First-principles data

Q: What does HSE06 give for a defect pair of yttrium incorporated on the lanthanum sublattice and the oxygen vacancy (YLa–VO) in hexagonal La₂O₃ (P-3m1, No. 164) (charge -1, spin 1/2, on the O site with 6 La at a mean 2.73 Å, about C1 symmetry, nucleus: La with 7 O at 2.31 to 2.76 Å, 6.74 Å from the atom with the most spin) (remark: this charge is never the stable one; the defect's images may have set the spin's place; the isotropic part lacks core polarization)?
A: The smallest-magnitude principal value of the ¹³⁹La hyperfine tensor is 17.1 MHz, the ¹³⁹La A-tensor principal component (intermediate in magnitude) is 17.7 MHz and the eigenvalue of the ¹³⁹La hyperfine interaction tensor with the largest absolute value is 18.3 MHz.